Calculated properties

Q: What does ωB97X-D3(BJ) (ωB97X-V for some structures) give for the gas-phase reaction MoOCl4 + HOSiH2OSiH2OH → Mo(OSiH2OSiH2OH)(OH)Cl4 (second reactant: a molecular model of a pair of neighbouring silanols; surface modeled: silica)?
A: The activation entropy at 298 K and 1 bar (from separated reactants, singlet path) is -190.4 J/(mol K) and the zero-point contribution to the activation enthalpy (from separated reactants, singlet path) is -6.2 kJ/mol.

Task: estimate the ωB97X-D3(BJ) result for the gas-phase protolysis Ir(CH2CHCH2)(CO)3 + HI → IrI(CO)3 + CH3CHCH2.
Answer: activation entropy at 298 K and 1 bar (from separated reactants, singlet path) -146.6 J/(mol K) and zero-point contribution to the activation enthalpy (from separated reactants, singlet path) 1.0 kJ/mol

Q: What does ωB97X-D3(BJ) give for the gas-phase abstraction Ni(EtCp)2 + H → Ni(cyclo[C(CHCH3)CHCHCHCH])(EtCp) + H2?
A: The activation entropy at 298 K and 1 bar (from separated reactants, doublet path) is -109.4 J/(mol K) and the zero-point contribution to the activation enthalpy (from separated reactants, doublet path) is 3.8 kJ/mol.

Q: What does ωB97X-D3(BJ) give for the ligand redistribution Ir(CH<sub>2</sub>CHCH<sub>2</sub>)(CO)<sub>3</sub>(g) + BH<sub>3</sub>(g) → IrH(CO)<sub>3</sub>(g) + BH<sub>2</sub>CH<sub>2</sub>CHCH<sub>2</sub>(g)?
A: The activation entropy at 298 K and 1 bar (from separated reactants, singlet path) is -119.6 J/(mol K) and the zero-point contribution to the activation enthalpy (from separated reactants, singlet path) is 3.4 kJ/mol.

Q: What does ωB97X-D3(BJ) give for the insertion reaction SiH<sub>2</sub>Cl<sub>2</sub> + SiF<sub>2</sub> → SiHCl<sub>2</sub>SiHF<sub>2</sub> in the gas phase?
A: The activation entropy at 298 K and 1 bar (from separated reactants, singlet path) is -159.9 J/(mol K) and the zero-point contribution to the activation enthalpy (from separated reactants, singlet path) is 0.7 kJ/mol.

Q: What does ωB97X-D3(BJ) give for the ligand redistribution SiH(CH<sub>3</sub>)<sub>3</sub>(g) + Al(CH<sub>3</sub>)<sub>3</sub>(g) → Si(CH<sub>3</sub>)<sub>4</sub>(g) + AlH(CH<sub>3</sub>)<sub>2</sub>(g)?
A: The activation entropy at 298 K and 1 bar (from separated reactants, singlet path) is -184.7 J/(mol K) and the zero-point contribution to the activation enthalpy (from separated reactants, singlet path) is 11.1 kJ/mol.

Q: What does ωB97X-D3(BJ) give for the gas-phase reaction HfCpCl3 + Si(OOH)(OSiH3)3 → Hf(OOSi(OSiH3)3)CpCl2 + HCl (second reactant: a molecular model of a hydroperoxide; surface modeled: silica) (remark: another of the model's groups binds in the highest saddle, which may lie too low)?
A: The activation entropy at 298 K and 1 bar (from separated reactants, singlet path) is -234.5 J/(mol K) and the zero-point contribution to the activation enthalpy (from separated reactants, singlet path) is -7.4 kJ/mol.

Task: estimate the ωB97X-D3(BJ) result for the gas-phase protolysis TiI4 + (CH3)2NNH2 → Ti(CH3N(CH3)NH)I3 + HI.
Answer: activation entropy at 298 K and 1 bar (from separated reactants, singlet path) -183.6 J/(mol K) and zero-point contribution to the activation enthalpy (from separated reactants, singlet path) 1.0 kJ/mol

Task: estimate the ωB97X-D3(BJ) result for the ligand redistribution MoO<sub>2</sub>Br<sub>2</sub>(g) + Al(C<sub>2</sub>H<sub>5</sub>)<sub>3</sub>(g) → MoO<sub>2</sub>(C<sub>2</sub>H<sub>5</sub>)Br(g) + Al(C<sub>2</sub>H<sub>5</sub>)<sub>2</sub>Br(g).
Answer: activation entropy at 298 K and 1 bar (from separated reactants, singlet path) -206.0 J/(mol K) and zero-point contribution to the activation enthalpy (from separated reactants, singlet path) 6.1 kJ/mol

Task: estimate the ωB97X-D3(BJ) result for the gas-phase abstraction Nb((CH3)3CN)(N(CH3)2)3 + H → Nb((CH3)3CN)(CH3NCH2)(N(CH3)2)2 + H2.
Answer: activation entropy at 298 K and 1 bar (from separated reactants, doublet path) -82.1 J/(mol K) and zero-point contribution to the activation enthalpy (from separated reactants, doublet path) -6.3 kJ/mol

Q: What does ωB97X-D3(BJ) give for the gas-phase reaction Si(CH3)3(NHSi(CH3)3) + SiH(OSiH3)3 → SiH(CH3)3 + Si(CH3)3(NHSi(OSiH3)3) (second reactant: a molecular model of a hydride; surface modeled: silica)?
A: The activation entropy at 298 K and 1 bar (from separated reactants, singlet path) is -241.5 J/(mol K) and the zero-point contribution to the activation enthalpy (from separated reactants, singlet path) is 11.0 kJ/mol.

Task: estimate the ωB97X-D3(BJ) result for the ligand redistribution SiH<sub>2</sub>Cl<sub>2</sub>(g) + Al(CH<sub>3</sub>)<sub>3</sub>(g) → SiHCl<sub>2</sub>CH<sub>3</sub>(g) + AlH(CH<sub>3</sub>)<sub>2</sub>(g).
Answer: activation entropy at 298 K and 1 bar (from separated reactants, singlet path) -185.1 J/(mol K) and zero-point contribution to the activation enthalpy (from separated reactants, singlet path) 12.3 kJ/mol

Task: estimate the ωB97X-D3(BJ) result for B(CH₃)₃ + AlCl₃ → BCl(CH₃)₂ + Al(CH₃)Cl₂ (gas-phase ligand exchange).
Answer: activation entropy at 298 K and 1 bar (from separated reactants, singlet path) -179.3 J/(mol K) and zero-point contribution to the activation enthalpy (from separated reactants, singlet path) 5.3 kJ/mol

Q: What does ωB97X-D3(BJ) give for the gas-phase abstraction Ir(acac)(cod) + OH → Ir(CH3C(O)CHC(CH2)O)(cod) + H2O (acac: acetylacetonate, cod: 1,5-cyclooctadiene)?
A: The activation entropy at 298 K and 1 bar (from separated reactants, doublet path) is -171.7 J/(mol K) and the zero-point contribution to the activation enthalpy (from separated reactants, doublet path) is 3.1 kJ/mol.

Task: estimate the ωB97X-D3(BJ) result for the gas-phase protolysis Ni(CH2CHCH2)Cp + HI → NiCpI + CH3CHCH2.
Answer: activation entropy at 298 K and 1 bar (from separated reactants, triplet path) -98.7 J/(mol K) and zero-point contribution to the activation enthalpy (from separated reactants, triplet path) -4.5 kJ/mol

Q: What does ωB97X-D3(BJ) give for the gas-phase reaction Si(CH3)3(OCH3) + Si(OOH)(OSiH3)3 → Si(CH3)3(OOSi(OSiH3)3) + CH3OH (second reactant: a molecular model of a hydroperoxide; surface modeled: silica)?
A: The activation entropy at 298 K and 1 bar (from separated reactants, singlet path) is -230.7 J/(mol K) and the zero-point contribution to the activation enthalpy (from separated reactants, singlet path) is 6.0 kJ/mol.

Task: estimate the ωB97X-D3(BJ) result for the bimolecular gas-phase abstraction step OH + Al(CH<sub>3</sub>)<sub>3</sub> → H<sub>2</sub>O + Al(CH<sub>2</sub>)(CH<sub>3</sub>)<sub>2</sub>.
Answer: activation entropy at 298 K and 1 bar (from separated reactants, doublet path) -144.5 J/(mol K) and zero-point contribution to the activation enthalpy (from separated reactants, doublet path) 0.9 kJ/mol

Task: estimate the ωB97X-D3(BJ) result for the gas-phase oxidative addition Ru(C2H5)Cp(CO) + SiH2Cl2 → Ru(SiH2Cl)(C2H5)CpCl(CO).
Answer: activation entropy at 298 K and 1 bar (from separated reactants, singlet path) -188.2 J/(mol K) and zero-point contribution to the activation enthalpy (from separated reactants, singlet path) 8.2 kJ/mol

Q: What does ωB97X-D3(BJ) (ωB97X-V for some structures) give for the vapor-phase conversion of Ru(C<sub>6</sub>H<sub>6</sub>) into RuH(C<sub>6</sub>H<sub>6</sub>)(CH<sub>3</sub>O) via CH<sub>3</sub>OH oxidative addition?
A: The activation entropy at 298 K and 1 bar (from separated reactants, triplet path) is -137.7 J/(mol K) and the zero-point contribution to the activation enthalpy (from separated reactants, triplet path) is -9.3 kJ/mol.

Q: What does ωB97X-D3(BJ) give for the gas-phase reaction Si(CH3)3(NHSi(CH3)3) + Si(NH2)(OSiH3)3 → Si(CH3)3(NHSi(OSiH3)3) + Si(CH3)3(NH2) (second reactant: a molecular model of an amino group on oxide; surface modeled: silicon oxynitride)?
A: The activation entropy at 298 K and 1 bar (from separated reactants, singlet path) is -249.7 J/(mol K) and the zero-point contribution to the activation enthalpy (from separated reactants, singlet path) is 10.1 kJ/mol.

Task: estimate the ωB97X-D3(BJ) result for the gas-phase reaction SiCl3(CH2CH2CH3) + SiH3OH → SiCl2(OSiH3)(CH2CH2CH3) + HCl (second reactant: a molecular model of a lone silanol, in its smallest model; surface modeled: silica).
Answer: activation entropy at 298 K and 1 bar (from separated reactants, singlet path) -185.6 J/(mol K) and zero-point contribution to the activation enthalpy (from separated reactants, singlet path) 2.8 kJ/mol

Task: estimate the ωB97X-D3(BJ) result for the gas-phase reaction Ru(tmm)(CO)2 + Si(OH)3(Si(OH)3) → Ru(Si(OH)3)2(tmm)(CO)2 (second reactant: a molecular model of an oxygen vacancy, which is an Si-Si bond; surface modeled: silica; tmm: trimethylenemethane).
Answer: activation entropy at 298 K and 1 bar (from separated reactants, singlet path) -206.4 J/(mol K) and zero-point contribution to the activation enthalpy (from separated reactants, singlet path) 4.8 kJ/mol

Q: What does ωB97X-D3(BJ) give for the homogeneous gas reaction MoO<sub>2</sub>I<sub>2</sub> + SiH<sub>4</sub> → MoO(SiH<sub>3</sub>)(OH)I<sub>2</sub> (addition route)?
A: The activation entropy at 298 K and 1 bar (from separated reactants, singlet path) is -142.6 J/(mol K) and the zero-point contribution to the activation enthalpy (from separated reactants, singlet path) is 0.5 kJ/mol.

Q: What does ωB97X-D3(BJ) give for the protonolysis channel of the gas-phase WCl<sub>5</sub> + (CH<sub>3</sub>)<sub>3</sub>CNH<sub>2</sub> reaction leading to W((CH<sub>3</sub>)<sub>3</sub>CNH)Cl<sub>4</sub> + HCl?
A: The activation entropy at 298 K and 1 bar (from separated reactants, doublet path) is -178.9 J/(mol K) and the zero-point contribution to the activation enthalpy (from separated reactants, doublet path) is -9.2 kJ/mol.

Task: estimate the ωB97X-D3(BJ) result for the gas-phase silylation Ni(acac)2 + Si2H6 → Ni(SiH3)(acac) + SiH3OC(CH3)(CHC(CH3)(O)) (acac: acetylacetonate) (remark: a ground state's spin is unsure).
Answer: activation entropy at 298 K and 1 bar (from separated reactants, triplet path) -192.1 J/(mol K) and zero-point contribution to the activation enthalpy (from separated reactants, triplet path) 8.6 kJ/mol

Q: What does ωB97X-D3(BJ) give for the ligand redistribution SiCl(CH<sub>3</sub>)<sub>3</sub>(g) + Si<sub>2</sub>H<sub>6</sub>(g) → SiH(CH<sub>3</sub>)<sub>3</sub>(g) + SiH<sub>3</sub>SiH<sub>2</sub>Cl(g)?
A: The activation entropy at 298 K and 1 bar (from separated reactants, singlet path) is -155.1 J/(mol K) and the zero-point contribution to the activation enthalpy (from separated reactants, singlet path) is 6.7 kJ/mol.

Q: What does ωB97X-D3(BJ) give for the gas-phase reaction CoCp(CO) + SiH3NHSiH3 → CoH(N(SiH3)2)Cp(CO) (second reactant: a molecular model of an imide bridge; surface modeled: silicon nitride)?
A: The activation entropy at 298 K and 1 bar (from separated reactants, triplet path) is -178.3 J/(mol K) and the zero-point contribution to the activation enthalpy (from separated reactants, triplet path) is -10.0 kJ/mol.

Q: What does ωB97X-D3(BJ) give for the gas-phase silylation Ni(CH2CHCH2)Cp + SiH4 → Ni(CH2CHCH2)(SiH3) + CpH?
A: The activation entropy at 298 K and 1 bar (from separated reactants, singlet path) is -146.8 J/(mol K) and the zero-point contribution to the activation enthalpy (from separated reactants, singlet path) is 1.1 kJ/mol.

Task: estimate the ωB97X-D3(BJ) result for the ligand redistribution Ta(CH<sub>3</sub>)<sub>3</sub>Cl<sub>2</sub>(g) + Si<sub>2</sub>H<sub>6</sub>(g) → TaH(CH<sub>3</sub>)<sub>3</sub>Cl(g) + SiH<sub>3</sub>SiH<sub>2</sub>Cl(g).
Answer: activation entropy at 298 K and 1 bar (from separated reactants, singlet path) -172.7 J/(mol K) and zero-point contribution to the activation enthalpy (from separated reactants, singlet path) 9.2 kJ/mol

Q: What does ωB97X-D3(BJ) give for the gas-phase ligand exchange Cu(dmap)2 + AlH3 → CuH(dmap) + AlH2(dmap) (dmap: 1-dimethylamino-2-propoxide)?
A: The activation entropy at 298 K and 1 bar (from separated reactants, doublet path) is -176.3 J/(mol K) and the zero-point contribution to the activation enthalpy (from separated reactants, doublet path) is 16.0 kJ/mol.

Q: What does ωB97X-D3(BJ) give for the gas-phase ligand exchange SiF4 + Si2H6 → SiHF3 + SiH3SiH2F?
A: The activation entropy at 298 K and 1 bar (from separated reactants, singlet path) is -142.7 J/(mol K) and the zero-point contribution to the activation enthalpy (from separated reactants, singlet path) is 6.2 kJ/mol.

Q: What does ωB97X-D3(BJ) give for the gas-phase ligand exchange TaI5 + Al(C2H5)3 → Ta(C2H5)I4 + Al(C2H5)2I?
A: The activation entropy at 298 K and 1 bar (from separated reactants, singlet path) is -206.9 J/(mol K) and the zero-point contribution to the activation enthalpy (from separated reactants, singlet path) is 4.1 kJ/mol.